First-principles data

ZrTaN3 [Pnma], Hf at the Ta position (HfTa), 1 in every 8 substituted
functional: PET-OMat-S+D3(BJ) (machine-learned potential)
substitution energy: -0.2 eV

WMo3S4Te4 [P-6m2], Se substituting for S (next to 3 Mo), 1 in 16
functional: LDA
remark: doubtful: it includes the strain energy of another functional's geometry
substitution energy: 0.6 eV

InTe [Fm-3m], Sn at the In position (SnIn), 1 in every 16 substituted
functional: r²SCAN
substitution energy: 0.4 eV

tetragonal Cu3AsS4, Bi at the As position (BiAs), 1 in every 4 substituted
functional: PET-OMAD-S (machine-learned potential)
substitution energy: 0.2 eV

Ir2S3 [Pbcn], Co substituting for Ir, 1 in 16
functional: r²SCAN
substitution energy: 0.2 eV

K₂NaNbO₄ [I4̄], Rb replacing K (site 2 of 2), substituted fraction x = 1/10
functional: HSE06
remark: doubtful: it includes the strain energy of another functional's geometry
substitution energy: 0.1 eV

Ga3PAsSb [Pm], Sn at the Ga position (SnGa) (site 6 of 6), 1 in every 12 substituted
functional: HSE06
remark: doubtful: it includes the strain energy of another functional's geometry
substitution energy: 1.6 eV

CaMgY2Au4 [R-3m], Cd at the Ca position (CdCa), 1 in every 4 substituted
functional: rev-vdW-DF2
remark: doubtful: it includes the strain energy of another functional's geometry
substitution energy: 0.6 eV

pyrite-type SnO2 [Pa-3], Ir at the Sn position (IrSn), 1 in every 8 substituted
functional: optB88-vdW
substitution energy: 2.6 eV

HgTeSe2, Sb at the Se position (SbSe) in a sheet, 1 in every 24 substituted
functional: PBEsol
substitution energy: 1.1 eV

HfZr3O [R-3m], Se at the O position (SeO), 1 in every 7 substituted
functional: SevenNet-l3i5 (machine-learned potential)
substitution energy: 4.8 eV

LiBi [P4/mmm], Sb substituting for Bi, 1 in 16
functional: AM05
remark: doubtful: it includes the strain energy of another functional's geometry
substitution energy: 0.0 eV